Computed values

amorphous indium gallium tin oxide (Ga/(In+Ga+Sn) = 0.35, Sn/(In+Ga+Sn) = 0.05)
functional: r2SCAN+rVV10
remark: a learned potential made the glass
Cahill-Pohl minimum thermal conductivity at 300 K: 0.94 W/(m·K)
high-temperature k_min from the Cahill model: 1.0 W/(m·K)
vL: 5.08 km/s
transverse speed of sound: 2.56 km/s

a-Ca₀.₄Al₀.₃₈Si₀.₂₂Ox
functional: r2SCAN+rVV10
remark: a learned potential made the glass
Cahill-Pohl minimum thermal conductivity at 300 K: 1.1 W/(m·K)
high-temperature k_min from the Cahill model: 1.3 W/(m·K)
vL: 6.25 km/s
transverse speed of sound: 3.34 km/s